Computed values

Crystal  Space group  System  Method  Calculated energy band gap [eV]
ordered MoS0.5SeTe0.5  P3m1  +1.6% biaxial strain in the (0001) plane  PBE0@PBE  1.37